Simulation summary

We ran r²SCAN+rVV10 on Pt(MeCp)Me3 adsorbed on bare NiAl(110) (coverage 1.08 per nm², intact) and found that its min. nonbonded d(H···Ni), H in adsorbate, Ni in surface is 2.74 Å, its largest Pt-C bond length change, adsorbed minus free molecule is 0.024 Å and its largest adsorption-induced change in C-C bond length is 0.012 Å.